First-principles data

Sb<sub>8</sub>Se<sub>3</sub>Te (P3m1), -3.6% (0001) biaxial strain | DFT-PBEsol | volume per atom: 27.1 Å3/atom
monoclinic NbWN₂Cl₂ (Cm), +2.4% biaxial strain in the (100) plane | vdW-DF-C09 | electronic DOS in a window of about ±0.2 eV centered on the Fermi energy: 0.285 states/eV per atom | strain-induced change in total energy: 19.62 meV atom⁻¹ | ⟨σ<sub>∥</sub>⟩ (tension positive): 8.432 GPa
BiSbSeTe<sub>2</sub> (Imm2), uniaxial [100] strain of +1.5% | PBE+D3(BJ) | electronic DOS in a window of about ±0.2 eV centered on the Fermi energy: 0.612 states/eV per atom
PbGe2SeTe2 (P3m1) | MACE-MPA-0 (machine-learned potential) | elastic modulus C<sub>44</sub>: 11.12 GPa | Poisson's ratio (Hill): 0.308 | polycrystalline longitudinal sound velocity: 2.663 km/s | v<sub>t</sub> (polycrystal): 1.404 km/s | Debye temperature from elastic constants: 151.7 K
ScMn<sub>4</sub>Al<sub>8</sub> (I4/mmm) | revPBE | E<sub>f</sub>: -0.32 eV atom⁻¹
Li8SrCaB4O12 (P2/m), +4.5% shear strain between [001] and [010] | DFT-PBE | hole conductivity effective mass (directional harmonic mean): 5.865 m_0 | strain-induced change in total energy: 1.854 meV atom⁻¹ | shearing stress: 1.236 GPa
diamond-cubic Ge (Fd-3m) | DFT (LDA) | bulk modulus B<sub>0</sub>: 73 GPa [expt.: bulk modulus = 77 GPa (experimental reference value)]
Na<sub>4</sub>SnO<sub>3</sub> (Cc), -1.6% (100) biaxial strain | PBEsol+D3(BJ) | volume per atom: 15.6 Å3/atom
2H-CrSe<sub>2</sub>, +1% (0001) biaxial strain | r²SCAN+rVV10 (remark: without LO-TO splitting) | maximum zone-center phonon frequency (no LO-TO splitting): 403 cm-1
ZnGaAlO<sub>4</sub> (Imma) | DFT-PBEsol (remark: doubtful) | hole conductivity effective mass (directional harmonic mean): 1.532 m_0
Ba<sub>2</sub>C (R-3m), in the Ba<sub>2</sub>N lattice | r²SCAN+D3(BJ) | nearest-neighbor distance averaged over all atoms: 2.780 Å | mean C-site bond distance (CN = 6): 2.780 Å
CdZnTe<sub>2</sub> (P3m1) | DFT-PBEsol | ρ: 5.843 g/cc | nearest-neighbor distance averaged over all atoms: 2.673 Å | cell parameter a: 4.411 Å | c-axis length: 7.302 Å | shortest Cd nearest-neighbor distance: 2.765 Å